Simulation summary

C (Fd-3m), Cl on C's site, charge 0, spin 3/2, about C2v symmetry, nucleus: C with 4 C at 1.51 to 1.58 Å, 3.2 Å from the atom with the most spin, mean of 4 alike
functional: DD-PBE0 on HSE06 geometries
remark: the ground state is unsure
¹³C isotropic hyperfine parameter a_iso: 8.49 MHz
axial component b of the carbon-13 hyperfine tensor (A∥ = a + 2b): 0.47 MHz
net spin within the atom's Voronoi cell: 0.013 electrons

4H-SiC (P63mc), interstitial C, 4H polytype, charge -1, spin 1/2, about Cs symmetry, nucleus: C with 4 Si at 1.82 to 1.92 Å, 3.7 Å from the atom with the most spin, mean of 2 alike
functional: PBEsol on HSE06 geometries
¹³C isotropic hyperfine parameter a_iso: 8.66 MHz
axial component b of the carbon-13 hyperfine tensor (A∥ = a + 2b): 2.15 MHz
net spin within the atom's Voronoi cell: 0.021 electrons